PBEsol gives the band of the antisymmetric C-H stretch of CH3 bonded to N (the higher in wavenumber of 2 such; 2 modes per cell) at the reacting site before the step O-H* + (O)2Hf(C5H5)(NMe2)* → (O)3Hf(C5H5)* + HNMe2 (earlier: HfCp(NMe2)3 binds at O-H and loses NMe2 as HNMe2, then the grafted group loses NMe2 as HNMe2 to another O-H) on amorphous SiO₂ with 4.1 OH/nm² (1.5 nm² cell) (remark: not checked against measurements; one small patch, and a learned potential made the glass; rough, from few k-points) an in-plane IR intensity per cell (x + y) of 46 km/mol.
r²SCAN+rVV10 gives the band of the Hf-Cl stretch of Cl bonded to Hf (one mode per cell) at the reacting site before the step HfCl3* → HfCl2* + Cl* (earlier: HfCl4 dissociates at its bond to Cl) on adsorbate-free (1̄11) face of monoclinic-phase ZrO₂ (1.3 nm² cell) (remark: not checked against measurements) an out-of-plane IR intensity per cell of 28 km/mol.
r²SCAN+rVV10 gives the band of the C-H stretch of CH bonded to two C and Ru (4 modes per cell) at the reacting site before the step C5H5* + H* → CpH (earlier: CpH dissociates at a bond to H) on Ru(0001) (clean) (1.0 nm² cell) (remark: not checked against measurements) an out-of-plane IR intensity per cell of 0.2 km/mol.
r²SCAN+rVV10 predicts that the band of the bend of CH bonded to two C (mixed with the C-C stretch of CH bonded to two C; antisymmetric deformation of CH3 bonded to C; the highest in wavenumber of 7 such; one mode per cell) at the reacting site after the step O-H* + Hf(MeCp)2Me(OMe) → O-Hf(MeCp)2(OMe)* + CH4 on hydroxylated α-Al₂O₃(0001) surface with 15.3 bridging OH groups per nm² (1.4 nm² cell) (remark: not checked against measurements; the product may have lower forms) has an out-of-plane IR intensity per cell of 3.5 km/mol.
r²SCAN+rVV10 predicts that the band of the rock of SbH2 bonded to Si (one mode per cell) at the reacting site after the step SbH3(g) → SbH2* + H* (at two bonded surface atoms (bare Si and bare Si)) on otherwise H-terminated Si(110) (1.3 nm² cell) (remark: not checked against measurements; the product may have lower forms) has an out-of-plane IR intensity per cell of 1.0 km/mol.
rev-vdW-DF2 gives the band of the bend of OH bonded to two Zn (mixed with the twist of SiH2 bonded to two O; torsion of OH bonded to Si; the higher in wavenumber of 2 such; one mode per cell) at the reacting site after the step O-SiH2(NEt2)* + H2O → O-SiH2(OH)* + HNEt2 (earlier: SiH2(NEt2)2 binds at O-H and loses NEt2 as HNEt2) on amorphous InGaZnO₄ with 6.9 OH/nm² (1.2 nm² cell) (remark: not checked against measurements; one small patch, and a learned potential made the glass; the product may have lower forms) an out-of-plane IR intensity per cell of 10 km/mol.
r²SCAN+rVV10 gives the band of the Si-O stretch of OH bonded to Si (the higher in wavenumber of 2 such; 3 modes per cell) on amorphous Si₂N₂O with 1.7 NH₂/nm², 3.4 OH/nm² and 3.4 NH/nm² (1.2 nm² cell) (remark: not checked against measurements; one small patch, and a learned potential made the glass) an out-of-plane IR intensity per cell of 170 km/mol.
PBEsol gives the band of the umbrella of CH3 bonded to C (2 modes per cell) at the reacting site after the step ZnEt2 → ZnEt* + Et* on Ir(111) (clean) (1.0 nm² cell) (remark: not checked against measurements; the product may have lower forms) an out-of-plane IR intensity per cell of 2.2 km/mol.
rev-vdW-DF2 gives the band of the bend of CH bonded to two C and Co (the 2nd highest in wavenumber of 6 such; one mode per cell) at the reacting site after the step CoCp(CO)2 → Co(C5H5)(CO)* + CO* on Rh(111) (clean) (1.0 nm² cell) (remark: not checked against measurements; the product may have lower forms) an out-of-plane IR intensity per cell of 0.0 km/mol.
r²SCAN+rVV10 predicts that the band of the antisymmetric N-H stretch of weakly hydrogen-bonded NH2 bonded to Si (2 modes per cell) at the reacting site after the step N-H* + HfBr4 → N-HfBr3* + HBr on β-Si₃N₄(0001) surface terminated with 6.0 NH₂ and 6.0 NH per nm² (1.5 nm² cell) (remark: not checked against measurements; the product may have lower forms) has an out-of-plane IR intensity per cell of 0.2 km/mol.
PBEsol predicts that the band of the O-H stretch of hydrogen-bonded OH bonded to two La (one mode per cell) at the reacting site before the step O-H* + HfCl4 → O-HfCl3* + HCl on hydroxylated hexagonal La2O3(0001), with 10.0 OH per nm² (1.2 nm² cell) (remark: not checked against measurements; one of several forms of this termination; rough, from few k-points) has an in-plane IR intensity per cell (x + y) of 420 km/mol.
PBEsol predicts that the band of the bend of NH bonded to Ga and Si (the lower in wavenumber of 2 such; one mode per cell) at the reacting site after the step N-H* + SiMe3(NMe2) → N-SiMe3* + HNMe2 on GaN(10-10), with one NH2 on each top Ga and one H on each top N (1.0 nm² cell) (remark: not checked against measurements; another conformer than in r2SCAN+rVV10; the product may have lower forms; rough, from few k-points) has an in-plane IR intensity per cell (x + y) of 46 km/mol.
PBEsol gives the band of the symmetric C-H stretch of CH2 bonded to Al and C (one mode per cell) at the reacting site after the step O-H* + AlEt3 → O-AlEt2* + C2H6 on hydroxylated (1̄11) surface of monoclinic HfO₂ with 2.3 terminal OH/nm² and 2.3 bridging OH/nm² (1.3 nm² cell) (remark: not checked against measurements; the product may have lower forms) an out-of-plane IR intensity per cell of 5.7 km/mol.
r²SCAN+rVV10 gives the band of the symmetric Mo-N stretch of N bonded to two C and two Mo (mixed with the torsion of CH3 bonded to N; motion of the slab's own bonds; one mode per cell) at the reacting site after the step SiMe3(NMe2) → SiMe3* + NMe2* on O/Mo(110) (2×1), 0.5 ML in threefold hollow sites (1.1 nm² cell) (remark: not checked against measurements; the product may have lower forms; less sure, as it couples to atoms that were held) an out-of-plane IR intensity per cell of 1.6 km/mol.
PBEsol predicts that the band of the bend of OH bonded to Ge (the lower in wavenumber of 2 such; one mode per cell) at the reacting site after the step O-H* + Hf(NEtMe)4 → O-Hf(NEtMe)3* + HNEtMe on Ge(100)-(2×1) surface made up of H–Ge–Ge–OH dimers with all OH groups on one side of the row (1.3 nm² cell) (remark: not checked against measurements; the product may have lower forms) has an out-of-plane IR intensity per cell of 14 km/mol.
r²SCAN+rVV10 gives the band of the symmetric Hf-Cl stretch of Cl bonded to Hf (mixed with the antisymmetric In-O stretch of OH bonded to three In; one mode per cell) at the reacting site after the step O-H* + HfCl4 → O-HfCl3* + HCl on hydroxylated (111) facet of bixbyite-structured In₂O₃ with 3.4 bridged OH groups/nm² (1.8 nm² cell) (remark: not checked against measurements; the product may have lower forms; less sure, as it couples to atoms that were held) an out-of-plane IR intensity per cell of 11 km/mol.